Formula, Symmetry, Case, Theory, Remark, Result
electron-impact ion-pair formation from gas-phase CHF=CH giving C2HF⁺ and H⁻, -, parent molecule: 2-fluorovinyl radical, r²SCAN-D4//ωB97X-D3(BJ), not checked against measurements, minimum energy thermochemically required for the reaction at 0 K 12.48 eV
clean (110) surface of RuO2, -, surface O atom (bonded to 2 Ru; level with the surface's top heavy atom; one of 6 alike), RPBE ΔSCF on r²SCAN+rVV10 geometries, -, "binding energy of the O 1s photoemission line (zero at the Fermi level, calibrated using one measured line) 528.64 eV; O 1s relative binding energy (substrate line set to zero) -0.90 eV"
reaction Ru(Me-amd)2(CO)2* → Ru(Me-amd)2(CO)* + CO* on Al-terminated RuAl(100), -, "Me-amd: N,N'-dimethylacetamidinate", rev-vdW-DF2, DFT didn't follow the whole path, "Ru–C distance in the transition state, breaking bond 2.81 Å; ν‡ (magnitude of the imaginary frequency, fixed slab) 41 1/cm; net Bader charge on the adsorbate in the activated complex -2.50 e; ZPE difference between transition state and initial state -0.02 eV"
Sc in place of Al at the 180° domain wall on (21-30) in wurtzite AlN, -, "an IDB* with a kink every 2½ cells, whose step moves those kinks, at -2% biaxial strain across the polar axis, charge 0, one defect per 81 Å² of wall", r²SCAN on r²SCAN+rVV10 geometries, not checked against measurements, "E_bind (defect–wall, positive when attractive) 0.038 eV; magnitude of ΔE between the domains on either side of the wall 0.000 eV"
Pd5 Se1 Tl1, P4/mmm, structure optimized with r2SCAN, PBEsol + Boltzmann transport with a constant relaxation time, the same calculation in r2SCAN missed its lab check on Hall coefficients for a constant mean free path, "ordinary low-field Hall coefficient RH for B ∥ a at 295 K (negative for electrons) 0.845 ×10⁻¹⁰ m³/C; ordinary Hall coefficient R0 in the low-field limit (T = 295 K, H ∥ c, negative for electrons) -4.09 ×10⁻¹⁰ m³/C; ordinary Hall coefficient R0 in the weak-field limit at 295 K, averaged over directions (negative for electron-like carriers) -0.800 ×10⁻¹⁰ m³/C"
α-cristobalite SiO2(101) with single silanols (one OH per surface Si) at 4.9 per nm², -, "reaction O-HfCl3* + H2O + H2O → O-HfCl2(OH)* + HCl + H2O (co-reactant's ligand exchange; following O-H* + HfCl4 → O-HfCl3* + HCl; the grafted Hf is bonded to one O and one OH of the surface), 1.63 nm² slab cell", RPBE//r²SCAN+rVV10, r2SCAN+rVV10 missed its lab check on barriers; a lower path may exist; the saddle may be that of another motion, "activation energy with respect to the adsorbed reactant 1.05 eV; ETS − E(separated reactants) 0.19 eV; reverse barrier from the adsorbed products 0.24 eV; Ea,overall incl. desorption (largest energy increase from any state to a later one) 1.09 eV"
monoclinic ZrO2, P21/c, "Cl on O's site next to interstitial O, in its lowest form at each charge", DD-r²SCAN, not checked against measurements, "lowest eigenvalue of the elastic dipole tensor in charge state -1, with the Fermi level at the VBM (positive for lattice expansion) 3.2 eV; intermediate principal value of the elastic dipole tensor (positive = expansive) for charge state -1, Fermi level at the VBM 13.1 eV; largest principal value of the elastic dipole tensor in charge state -1 with the Fermi level at the VBM (positive for lattice expansion) 20.3 eV"
Si dangling bond (backed by three O) with added F near the interface of SiO2 on Si0.75Ge0.25(110) strained to Si, -, 4.3 Å from interface 2 on the amorphous SiO2 side, r²SCAN, "one site in one model; the site was built around H, so may be tight; a lower structure may be missing; not checked against measurements", "energy gain on capture of a free F atom (positive if bound) without change of the charge state 0 7.04 eV; fluorine binding energy referenced to the free atom (Fermi energy at the Si0.75Ge0.25 valence-band maximum, positive if favourable) 6.75 eV; energy cost of removing the bound F as a free atom with EF at mid-gap of Si0.75Ge0.25 7.02 eV; energy cost of removing the bound F as a free atom with EF at the conduction band edge of Si0.75Ge0.25 7.04 eV"
O vacancy with added F near the interface of amorphous HfO2 on monolayer MoS2, -, 1.1 Å from interface 1 on the amorphous HfO2 side, HSE06+D3(BJ), one site in one model; the defect moves or rebonds away from this site; a lower structure may be missing; not checked against measurements, binding energy (positive if bound) relative to interstitial F 5.1 Å into the amorphous HfO2 (Fermi level at the VBM of monolayer MoS2) 1.93 eV; binding energy (positive if bound) relative to interstitial F 5.1 Å into the amorphous HfO2 (Fermi level at mid-gap of monolayer MoS2) 1.93 eV; binding energy (positive if bound) relative to interstitial F 5.1 Å into the amorphous HfO2 (Fermi level at the CBM of monolayer MoS2) 1.93 eV
Ti_1 on clean TiN(100), -, -, r²SCAN+rVV10, this method missed its lab check on metal adatoms; the program warned about an electronic state, "adatom adsorption energy, E_ads = E(slab+atom) − E(slab) − E(atom) -2.718 eV"
bare (110) face of tungsten, -, "reaction [C6H13S]* + Mo(CO)6 → [C6H13S]Mo(CO)5* + CO at a full inhibitor layer of hexanethiol (bound by HexSH → C6H13S* + ½ H2; 6.1 per nm²), lateral cell area: 1.48 nm²", optB88-vdW//r²SCAN+rVV10, not checked against measurements, energy of the adsorbed products relative to the separated reactants 2.47 eV
w-AlN, -, "H-H pair (H_i–H_i), lowest-energy structure taken separately for each charge", DD-r²SCAN, the pair may not be bound; not checked against measurements, "lowest eigenvalue of the elastic dipole tensor in charge state +2, with the Fermi level at the VBM (positive for lattice expansion) 3.8 eV; intermediate principal value of the elastic dipole tensor (positive = expansive) for charge state +2, Fermi level at the VBM 6.9 eV; largest principal value of the elastic dipole tensor in charge state +2 with the Fermi level at the VBM (positive for lattice expansion) 23.5 eV"
the 180° domain wall on (010) in polar orthorhombic (Pca21) Hf0.929Ce0.071O2, -, "with the tetragonal pattern reversed and the polar layers in register, which is locally Pbca, one random arrangement of 168 sites", r²SCAN+rVV10, -, d_mean(Hf) inside a domain 2.147 Å; d_mean(Ce) inside a domain 2.278 Å; Hf mean bond length (domain wall) 2.145 Å
gas-phase reaction Ba(OiPr)2 → Ba(OH)(OiPr) + propene, -, -, ωB97M(2)//PBE0-D3(BJ), not checked against measurements, reaction enthalpy at 298 K 64.1 kJ/mol
ferroelectric o-phase (Pca21) Hf0.5Zr0.5O2 (001) layer between two grounded W (110) contacts, -, "8 cation planes thick, ordered alloy, bcc W strained to fit the film, abrupt single-domain model, polarization counted from cubic fluorite, with Ti in place of all the outermost cations at its top interface, polarized toward the top interface", r²SCAN+rVV10, not checked against measurements, "out-of-plane zero-field polarization of the structure at the film center, relative to cubic fluorite 59.7 μC/cm²; electric flux density at the center of the film 60.5 μC/cm²; relative change in out-of-plane lattice spacing from bulk to film center at the same in-plane lattice -0.4 %; mean bulk cation–anion polar displacement along the out-of-plane direction 0.29 Å"
gas-phase dissociative electron attachment e⁻ + ZrEtCl → ZrCl⁻ + C2H5, -, -, CCSD(T)//ωB97X-D3(BJ), not checked against measurements; a ground state's spin is unsure, minimum energy thermochemically required for the reaction at 0 K 1.78 eV
the gas-phase reaction Ti(OMe)4 + SiH4 → TiH(OMe)3 + SiH3(OMe), -, -, PBE0-D3(BJ), not checked against measurements; the saddle lies below the separated products; a lower saddle may have been missed, "ΔH‡ (298 K), one step, relative to separated reactants 44.0 kJ/mol; activation entropy ΔS‡ at 298 K and 1 bar, elementary step, referenced to the isolated reactants -166 J/(mol K)"
amorphous In-Ga-O with In:Ga = 1:1, -, "Ga atom (bonded to 4 O; 3.97 Å from the defect) at an O vacancy holding two H (charge 0; as two H on metals; the missing O was bonded to 1 In and 2 Ga; nearest metals Ga at 1.9 Å, Ga at 2.0 Å, In at 2.2 Å, In at 3.2 Å and Ga at 3.2 Å)", r²SCAN, "such values missed their lab check; a learned potential made the glass; the sign means little, as η is near 1", C_Q (e²qQ/h) of ⁷¹Ga 28.4 MHz; electric field gradient asymmetry parameter 0.90
reaction 1/2 [RhCl(PF3)2]2(g) + 2 AlI3(g) → RhAl(s) + AlClI2(g) + 2 PF3(g) + 2 I2(g), -, -, r²SCAN+rVV10//rev-vdW-DF2, "this method missed its lab check, putting depositions too far uphill", "ZPE-uncorrected reaction energy (electronic energies only) 2.26 eV; ΔrG at 200 °C, pi = 1 bar for every gas 0.39 eV; ΔrG at 300 °C, pi = 1 bar for every gas 0.03 eV; ΔrG at 400 °C, pi = 1 bar for every gas -0.31 eV"
wurtzite GaN, P6_3mc, substitutional Ba impurity at the Ga site, r²SCAN, the spin is unsure, "number of unpaired electrons (q = 0) 1; number of unpaired electrons (q = -1) 0.0; local magnetic moment on the Ba atom in charge state 0, within its PAW sphere 0.06 μ_B"
amorphous InGaZnO4 (6.9 OH/nm²), -, "etch step *Ga + *OH + HF(g) → *Ga-F + H2O(g) (HF turning OH into H2O, with its F going to Ga), lateral cell area of 1.16 nm²", rev-vdW-DF2//r²SCAN+rVV10, "not checked against measurements; one patch of a glass that a learned potential made; the surface is metastable, as it has a lower form", "ΔE_ads before reaction (negative if bound) -0.79 eV; E_rxn, isolated reactants to isolated products -0.36 eV; ΔE (separated reactants → separated products, best site) -0.35 eV; E(adsorbed products) − E(separated reactants) -0.97 eV; desorption energy of the product molecule 0.61 eV"
C2 Si1 Ti3, P6_3/mmc, "vacancy-mediated migration of Cu, substitutional on the Si site, paired with V_Si", r²SCAN, -, Bader charge of Cu in the lowest-energy configuration -0.81 e; Cu magnetic moment in the lowest-energy configuration 0.0 μ_B; relaxation volume Ω_rel of the lowest-energy state 2.6 Å3; shortest Cu-Si distance in the lowest-energy state 2.70 Å; shortest Cu-Ti distance in the lowest-energy state 2.71 Å
COH(ads) → CO(ads) + H(ads) on Al-terminated Al3Ta(110), -, -, harmonic transition-state theory on optB88-vdW//rev-vdW-DF2, the same calculation in rev-vdW-DF2 missed its lab check on barriers; a lower minimum than the products' lies just after the saddle, "log10(k_rev/s⁻¹) at 300 °C, per site at unit coverages 1.0"
clean 2×1-reconstructed Si(001) surface with one As atom at the nearest like surface site to which the reaction site is not bonded, -, "reaction Si2H6(g) → Si2H5* + H* (dissociative adsorption) at the two atoms of one dimer (bare Si and bare Si), 2.36 nm² slab cell", transition-state theory on HSE06-D3(BJ)//r²SCAN+rVV10, r2SCAN+rVV10 missed its lab check on barriers, "base-10 logarithm of the rate constant (s⁻¹) at 1000 °C, with the adsorbed state as the initial state 10.8"